Computed values

Formula, Symmetry, Case, Method, Intraband plasma frequency [eV]
tetragonal BaBiPoTe2, "P4/nmm, tetragonal", -, "r²SCAN, from the optical spectrum", 5.71
trigonal Ga6PdPt2, "P-3m1, trigonal", "wavelength: 633, thickness: 10", "PBEsol, from the optical spectrum", 7.66
CaNiIn4, Cmcm, -, "r²SCAN, from the optical spectrum", 5.11
orthorhombic elemental iodine (I), "Cmcm, orthorhombic", -, "r²SCAN+rVV10, from the optical spectrum", 5.94